| Compound | Symmetry | Case | Functional | Remark | Result |
|---|---|---|---|---|---|
| rhombohedral CdPb3STe3 | No. 160 | - | HSE | - | calculated band gap 0.93 eV |
| orthorhombic Cu2GeSSe2 | No. 36 | - | HISS | - | volume 20.5 Å³/atom |
| triclinic V2Ca2O7 | No. 2 | -1% (001) biaxial strain | SevenNet-l3i5 (machine-learned potential) | - | volume 13.7 Å³/atom |
| orthorhombic B4AlSb3As2 | No. 44 | under uniaxial strain of +0.75% in the [001] direction | r²SCAN | without LO-TO splitting | highest zone-center phonon 610 cm-1 |